Relaxed structures from a DFT study of Ca on Y's site next to N on O's site in Y2O3 (Ia-3)

They can include metastable forms, forms that only their symmetry keeps from distorting, and reference structures, such as a clean host or a free molecule. Many lattices were held, and may come from another functional. Learned potentials proposed many of the starting structures, and made any amorphous part.

A supercell with the defect (1 Ca, 1 N, 47 O and 31 Y atoms, charge +1, net moment 1 μB), relaxed in r2SCAN:
80
Lattice="0 10.6089 0 0 0 -10.6089 -10.6089 0 0" pbc="T T T"
Y -10.604 0.002 -10.605
Y -5.226 0.092 -10.578
Y -2.601 2.351 -10.581
Y -7.969 2.991 -10.602
Y -5.306 5.331 -10.588
Y -8.051 8.231 -10.537
O -3.821 3.949 -9.554
O -1.515 9.23 -9.565
O -6.779 1.393 -9.525
O -9.12 6.672 -9.549
O -6.359 9.13 -9.349
O -1.034 1.478 -9.222
O -9.572 3.822 -9.229
O -4.255 6.813 -9.239
O -3.918 1.083 -9.089
O -6.679 4.276 -9.101
O -1.382 6.348 -9.119
O -9.243 9.542 -9.075
Y -5.306 2.676 -8.27
Y -0.033 7.953 -8.277
Y -7.621 0.002 -7.96
Y -2.303 0.002 -7.961
Y -8.307 5.303 -7.957
Y -2.993 5.312 -7.954
Y -0.027 2.656 -7.636
Y -5.314 7.944 -7.644
O -9.243 1.064 -6.837
O -1.382 4.262 -6.8
O -6.681 6.34 -6.815
O -3.94 9.559 -6.815
O -4.254 3.809 -6.673
O -9.576 6.785 -6.687
O -1.061 9.119 -6.689
O -6.357 1.487 -6.569
O -1.515 1.379 -6.356
O -9.117 3.936 -6.36
O -3.831 6.681 -6.355
O -6.785 9.225 -6.378
Y -8.049 2.375 -5.373
Y -2.648 2.989 -5.302
Y -5.307 5.281 -5.322
Y -0.014 5.307 -5.302
Y -7.973 7.609 -5.315
Y -2.627 8.277 -5.316
Y -5.241 10.541 -5.344
Y -0.01 10.606 -5.318
O -9.196 9.176 -4.359
O -3.851 1.38 -4.254
O -1.487 6.678 -4.266
O -6.781 3.798 -4.21
O -9.54 1.549 -3.982
O -4.212 9.078 -3.959
O -1.046 3.806 -3.928
O -6.335 6.754 -3.948
O -3.921 4.273 -3.8
O -9.219 6.322 -3.819
O -1.378 9.574 -3.802
O -6.389 0.592 -3.222
Y -10.6 7.948 -3.009
Y -5.214 2.711 -2.905
Y -7.606 5.301 -2.652
Y -2.285 5.303 -2.653
Ca -8.552 10.58 -2.678
Y -2.995 0.008 -2.643
Y -5.239 7.905 -2.386
Y -10.586 2.651 -2.302
N -6.268 10.299 -2.157
O -1.357 1.033 -1.501
O -9.214 4.283 -1.486
O -3.929 6.344 -1.516
O -6.334 3.856 -1.352
O -1.051 6.798 -1.381
O -4.15 1.578 -1.333
O -9.539 9.044 -1.331
O -6.785 6.807 -1.089
O -9.168 1.414 -0.97
O -1.472 3.935 -1.047
O -3.861 9.227 -1.045
Y -0.008 5.303 -0.007
Y -2.649 7.62 -0.005

A supercell with the defect (1 Ca, 1 N, 47 O and 31 Y atoms, charge +1, net moment 1 μB), relaxed in HSE06:
80
Lattice="0 10.6089 0 0 0 -10.6089 -10.6089 0 0" pbc="T T T"
Y -10.607 0.004 -10.604
Y -5.224 0.091 -10.576
Y -2.604 2.349 -10.586
Y -7.97 2.994 -10.603
Y -5.306 5.332 -10.588
Y -8.057 8.231 -10.529
O -3.824 3.949 -9.555
O -1.512 9.231 -9.561
O -6.773 1.394 -9.525
O -9.125 6.673 -9.548
O -6.365 9.134 -9.342
O -1.041 1.48 -9.224
O -9.569 3.825 -9.23
O -4.254 6.811 -9.238
O -3.916 1.083 -9.091
O -6.68 4.275 -9.103
O -1.383 6.351 -9.119
O -9.243 9.541 -9.074
Y -5.305 2.677 -8.276
Y -0.035 7.954 -8.277
Y -7.616 0.002 -7.96
Y -2.3 0.004 -7.961
Y -8.31 5.305 -7.96
Y -2.996 5.311 -7.955
Y -0.031 2.657 -7.638
Y -5.312 7.941 -7.639
O -9.244 1.069 -6.841
O -1.384 4.261 -6.799
O -6.681 6.34 -6.813
O -3.937 9.559 -6.812
O -4.253 3.81 -6.674
O -9.572 6.784 -6.688
O -1.062 9.123 -6.689
O -6.362 1.482 -6.572
O -1.511 1.38 -6.358
O -9.124 3.939 -6.366
O -3.833 6.679 -6.356
O -6.778 9.224 -6.376
Y -8.057 2.381 -5.386
Y -2.648 2.992 -5.303
Y -5.305 5.28 -5.323
Y -0.015 5.308 -5.303
Y -7.974 7.606 -5.314
Y -2.625 8.279 -5.315
Y -5.235 10.537 -5.347
Y -0.009 10.605 -5.319
O -9.205 9.169 -4.36
O -3.855 1.38 -4.254
O -1.483 6.679 -4.263
O -6.778 3.789 -4.211
O -9.535 1.552 -3.987
O -4.21 9.075 -3.962
O -1.048 3.812 -3.929
O -6.337 6.746 -3.946
O -3.919 4.271 -3.801
O -9.218 6.322 -3.822
O -1.379 9.573 -3.805
O -6.369 0.572 -3.192
Y -10.6 7.947 -3.011
Y -5.212 2.713 -2.906
Y -7.604 5.301 -2.652
Y -2.281 5.303 -2.653
Ca -8.555 10.58 -2.676
Y -2.998 0.007 -2.644
Y -5.235 7.9 -2.385
Y -10.587 2.652 -2.3
N -6.275 10.292 -2.142
O -1.36 1.034 -1.5
O -9.213 4.282 -1.484
O -3.927 6.344 -1.513
O -6.336 3.863 -1.354
O -1.053 6.794 -1.38
O -4.153 1.576 -1.334
O -9.539 9.043 -1.326
O -6.781 6.816 -1.088
O -9.181 1.422 -0.967
O -1.468 3.934 -1.047
O -3.86 9.226 -1.048
Y -0.009 5.303 -0.007
Y -2.648 7.618 -0.004

A supercell with the defect (1 Ca, 1 N, 47 O and 31 Y atoms, charge +1, net moment 1 μB), relaxed in PBEsol:
80
Lattice="0 10.6089 0 0 0 -10.6089 -10.6089 0 0" pbc="T T T"
Y -10.606 0.003 -10.607
Y -5.228 0.086 -10.578
Y -2.604 2.346 -10.585
Y -7.972 2.996 -10.602
Y -5.309 5.33 -10.588
Y -8.056 8.232 -10.535
O -3.83 3.947 -9.553
O -1.509 9.228 -9.56
O -6.773 1.394 -9.52
O -9.131 6.676 -9.548
O -6.367 9.131 -9.341
O -1.04 1.474 -9.222
O -9.571 3.828 -9.229
O -4.255 6.805 -9.237
O -3.914 1.088 -9.097
O -6.683 4.274 -9.107
O -1.386 6.35 -9.123
O -9.244 9.539 -9.079
Y -5.307 2.677 -8.279
Y -0.036 7.955 -8.282
Y -7.617 0.002 -7.96
Y -2.297 0.005 -7.963
Y -8.315 5.306 -7.961
Y -3.001 5.311 -7.956
Y -0.032 2.656 -7.635
Y -5.316 7.94 -7.638
O -9.244 1.07 -6.836
O -1.388 4.26 -6.795
O -6.685 6.34 -6.81
O -3.937 9.559 -6.809
O -4.254 3.815 -6.675
O -9.574 6.781 -6.69
O -1.064 9.128 -6.69
O -6.364 1.482 -6.571
O -1.508 1.382 -6.359
O -9.131 3.937 -6.369
O -3.839 6.683 -6.358
O -6.777 9.223 -6.38
Y -8.058 2.382 -5.386
Y -5.236 10.538 -5.353
Y -2.648 2.995 -5.305
Y -5.308 5.283 -5.323
Y -0.018 5.31 -5.303
Y -7.976 7.602 -5.314
Y -2.626 8.284 -5.315
Y -0.008 10.606 -5.317
O -9.203 9.17 -4.356
O -3.859 1.382 -4.254
O -1.481 6.682 -4.263
O -6.774 3.797 -4.208
O -9.529 1.545 -3.983
O -4.211 9.083 -3.96
O -1.049 3.814 -3.929
O -6.34 6.75 -3.946
O -3.917 4.274 -3.806
O -9.22 6.322 -3.826
O -1.382 9.573 -3.81
O -6.36 0.572 -3.188
Y -10.601 7.95 -3.014
Y -5.207 2.72 -2.908
Y -7.603 5.301 -2.652
Y -2.278 5.303 -2.653
Ca -8.541 10.575 -2.672
Y -3.005 0.009 -2.643
Y -5.237 7.903 -2.381
Y -10.586 2.649 -2.298
N -6.252 10.301 -2.125
O -1.361 1.034 -1.497
O -9.214 4.279 -1.481
O -3.927 6.345 -1.51
O -6.339 3.86 -1.354
O -1.055 6.79 -1.382
O -4.148 1.575 -1.337
O -9.542 9.048 -1.329
O -1.466 3.932 -1.05
O -6.779 6.804 -1.09
O -9.18 1.42 -0.97
O -3.858 9.223 -1.046
Y -0.011 5.301 -0.009
Y -2.648 7.612 -0.003

A supercell with the defect (1 Ca, 1 N, 47 O and 31 Y atoms, charge +1, net moment 1 μB), relaxed in RPBE:
80
Lattice="0 10.6089 0 0 0 -10.6089 -10.6089 0 0" pbc="T T T"
Y -10.604 0.001 -10.607
Y -5.229 0.088 -10.576
Y -2.602 2.354 -10.58
Y -7.969 2.989 -10.602
Y -5.309 5.331 -10.589
Y -8.047 8.235 -10.542
O -3.818 3.952 -9.56
O -9.112 6.672 -9.558
O -1.52 9.233 -9.57
O -6.785 1.389 -9.525
O -6.353 9.122 -9.353
O -1.03 1.484 -9.225
O -9.576 3.816 -9.233
O -4.259 6.819 -9.243
O -3.919 1.082 -9.081
O -6.677 4.279 -9.095
O -1.379 6.344 -9.113
O -9.244 9.546 -9.069
Y -5.308 2.676 -8.269
Y -0.032 7.953 -8.278
Y -7.622 0.002 -7.96
Y -2.301 0.004 -7.962
Y -8.307 5.304 -7.96
Y -2.994 5.312 -7.955
Y -0.027 2.656 -7.637
Y -5.316 7.943 -7.647
O -9.244 1.062 -6.844
O -1.381 4.266 -6.807
O -6.679 6.336 -6.824
O -3.942 9.565 -6.825
O -4.258 3.803 -6.67
O -9.58 6.79 -6.687
O -1.056 9.115 -6.687
O -6.351 1.495 -6.562
O -1.519 1.377 -6.351
O -9.111 3.94 -6.357
O -3.827 6.679 -6.352
O -6.79 9.228 -6.374
Y -8.048 2.377 -5.374
Y -5.238 10.539 -5.351
Y -2.648 2.989 -5.303
Y -5.308 5.284 -5.324
Y -0.015 5.306 -5.302
Y -7.974 7.609 -5.316
Y -2.626 8.276 -5.317
Y -0.007 10.606 -5.317
O -9.188 9.177 -4.365
O -3.849 1.378 -4.26
O -1.492 6.675 -4.27
O -6.784 3.8 -4.21
O -9.536 1.553 -3.982
O -6.335 6.765 -3.952
O -4.214 9.069 -3.965
O -1.042 3.799 -3.931
O -3.922 4.281 -3.796
O -9.223 6.315 -3.814
O -1.375 9.58 -3.797
O -6.381 0.579 -3.202
Y -10.6 7.948 -3.01
Y -5.211 2.717 -2.906
Y -7.606 5.302 -2.652
Y -2.285 5.303 -2.653
Ca -8.549 10.572 -2.674
Y -2.996 0.009 -2.643
Y -5.244 7.909 -2.383
Y -10.584 2.649 -2.303
N -6.272 10.286 -2.131
O -1.354 1.027 -1.509
O -9.217 4.285 -1.494
O -3.933 6.34 -1.523
O -1.048 6.805 -1.38
O -4.152 1.589 -1.33
O -6.333 3.847 -1.349
O -9.546 9.036 -1.329
O -6.79 6.804 -1.089
O -9.161 1.41 -0.965
O -1.476 3.938 -1.044
O -3.85 9.229 -1.041
Y -0.008 5.303 -0.01
Y -2.648 7.62 -0.006
